## BaNi2Sn2 [P4/nmm, tetragonal]
r2SCAN results
distance between the nearest nickel and tin atoms: 2.59 angstrom
distance between the nearest barium and nickel atoms: 3.44 angstrom

## TbYNBr3 [C2/m]
r2SCAN+rVV10 results
remark: 4f levels left out
theoretical energy band gap: 2.07 eV

## MgRhPt [Imma]
r2SCAN results
remark: metallic, and in good metals electrons carry most of the heat
B/G: 2.27
vl: 5.01 km/s
transverse elastic wave velocity vt: 2.64 km/s
Debye velocity: 2.95 km/s
θ_Debye: 346 K
minimum lattice contribution to the thermal conductivity: 0.89 W/(m K)

## Ti6CP2 [C2/m]
r2SCAN results
principal EFG component Vzz at the C site: -0.49 ×10²¹ V/m²
carbon electric field gradient (EFG) asymmetry parameter: 0.04
principal EFG component Vzz at the P site: 1.93 ×10²¹ V/m²
phosphorus electric field gradient (EFG) asymmetry parameter: 0.50

## Cs2CuMnBr6 [P4/nmm, tetragonal]
r2SCAN+U+rVV10 results
VBM offset between the two spin channels: 0.47 eV
E_CBM(opposite spin) − E_CBM: 2.58 eV

## Zn2Al3CrO8 [R-3m, rhombohedral]
r2SCAN+U results
effective mass of electrons in the (001) plane: 1.7 m₀
electron effective mass along c: 1.2 m₀

## C10H6Br2Cl4CuN2 [C2/c]
r2SCAN+rVV10 results
distance between the nearest copper and chlorine atoms: 2.24 angstrom

## BaY2Zn6 [P6/mmm]
r2SCAN results
density of states at the Fermi level: 0.57 per eV per atom

## Zn3Ga2Cr12Se24 [I-4m2, tetragonal]
r2SCAN shifted to the HSE06 gap results
n(E ⊥ c) at 589 nm: 3.67
index of refraction for c-polarized light (589 nm): 3.70

## Ba3Al2Te6 [C2/c, monoclinic]
r2SCAN+rVV10 results
mean Bader effective charge QB of Ba: 1.44 e
mean Bader effective charge QB of Al: 2.01 e
mean Bader effective charge QB of Te: -1.39 e

## Ca2TaN3 [Cmc21, orthorhombic]
r2SCAN results
SOC-corrected cohesive energy: 5.77 eV per atom

## AmIBr [Pnma, orthorhombic]
r2SCAN+rVV10 results
electron DOS effective mass: 0.31 m₀
effective conduction band density of states (300 K): 4.2e+18 cm^-3
energy distance to the next-lowest conduction band with the same spin orientation: 0.56 eV
energy distance to the bottom of the conduction band of opposite spin: 0.49 eV
effective mass of a hole (m*h): 30 m₀
effective hole mass for density of states calculations: 14 m₀

## RhPd2Cu9 [P4/mmm, tetragonal]
r2SCAN results
real part ε1 of the complex permittivity for 633 nm light: -9.3
optical dielectric constant (imaginary part, 633 nm): 18

## Ac5Am [Cmmm, orthorhombic]
r2SCAN results
mean Bader atomic volume of actinium: 45.2 Å^3
mean Bader atomic volume of americium: 41.5 Å^3

## CsIn5Br6 [C2/m, monoclinic]
r2SCAN+rVV10 results
V/N: 36.0 Å3/atom

## AgSbF6 [Fm-3m, cubic]
r2SCAN results
elastic constant C11: 62.8 GPa
elastic constant C12: 15.3 GPa
elastic constant C44: 1.1 GPa

## Fe2Pd9Te [P4/mmm, tetragonal]
r2SCAN results
N_3d(EF) of Fe in states/(eV·Fe atom): 0.48
N_4d(EF) of Pd in states/(eV·Pd atom): 0.64
N_5s(EF) of Te in states/(eV·Te atom): 0.051
N_5p(EF) of Te in states/(eV·Te atom): 0.85

## SrZnGa [Imm2, orthorhombic]
r2SCAN results
N_4d(EF) of Sr in states/(eV·Sr atom): 0.57
N_3d(EF) of Zn in states/(eV·Zn atom): 0.007
N_4s(EF) of Ga in states/(eV·Ga atom): 0.022
N_4p(EF) of Ga in states/(eV·Ga atom): 0.34

## DyY3N4 [Pm-3m, cubic]
r2SCAN results
distance between the nearest dysprosium and nitrogen atoms: 2.45 angstrom
distance between the nearest yttrium and nitrogen atoms: 2.45 angstrom

## HfB12 [Fm-3m, cubic]
r2SCAN results
L*: 55
CIELAB red-green coordinate a*: 19
b* value: -10
colour coordinate C* (CIELAB): 22

## C16H12N2O5Zn [P21]
r2SCAN+rVV10 results
V/N: 9.7 Å3/atom

## K3TlY2O6 [C2/m, monoclinic]
r2SCAN results
hole eff. mass (16° from a): 3.1 m₀
hole effective mass along b: 4.6 m₀
hole eff. mass (16° from ab-plane normal): 16 m₀

## Zr2MoCo [P4/mmm, tetragonal]
r2SCAN results
theoretical energy band gap: 0.00 eV

## Ca7HfN6 [Ibam]
r2SCAN results
bulk modulus: 85 GPa

## Ba2RhHfO6 [Fm-3m]
r2SCAN results
ε2^inter(0.5 eV): 0.90
ε2^inter(0.75 eV): 0.17
ε2^inter(1 eV): 0.04
ε2^inter(1.25 eV): 0.05
ε2^inter(1.5 eV): 0.17
ε2^inter(2 eV): 1.6

## SrTeS3 [P21/m]
r2SCAN+rVV10 results
electron effective mass along the b axis: 0.14 m₀
effective electron mass at 6° to the [10−1] direction: 0.37 m₀
effective electron mass at 10° to the [101] direction: 0.65 m₀

## Cs2ThO3 [C2/m]
r2SCAN results
electron effective mass at 7° from the a axis: 0.50 m₀
electron effective mass along the b axis: 0.83 m₀
electron effective mass me* at 7° from the (001) normal: 1.5 m₀

## MnRh2Zn [P4/mmm, tetragonal]
r2SCAN with spin–orbit coupling results
magnetocrystalline anisotropy constant: 0.028 MJ/m³
magneto-crystalline anisotropy energy E_MCA: 0.0094 meV per magnetic atom

## KAgPu2Cl8 [P2/m, monoclinic]
r2SCAN+rVV10 results
theoretical Eg^dir: 1.09 eV
theoretical Eg^SOC: 0.90 eV

## Nb4GaSiC2 [P-6m2, hexagonal]
r2SCAN results
principal EFG component Vzz at the C site: -0.04 ×10²¹ V/m²
carbon electric field gradient (EFG) asymmetry parameter: 0.00

## Ba2HfTe2S2 [I4/mmm, tetragonal]
r2SCAN+rVV10 results
number of 5p electrons per barium atom in filled states: 6.0
occupied Ba 5p band center relative to the valence band maximum: -12.83 eV
number of 5d electrons per hafnium atom in filled states: 2.8
number of 5s electrons per tellurium atom in filled states: 1.8
occupied Te 5s band center relative to the valence band maximum: -9.88 eV
number of 5p electrons per tellurium atom in filled states: 5.1

## NbSe2Cl2 [P-1, triclinic]
r2SCAN+rVV10 results
elastic constant C11: 78.9 GPa
elastic constant C12: 39.5 GPa
elastic constant C13: 9.2 GPa
elastic constant C22: 106 GPa
elastic constant C23: 9.6 GPa
elastic constant C33: 29.0 GPa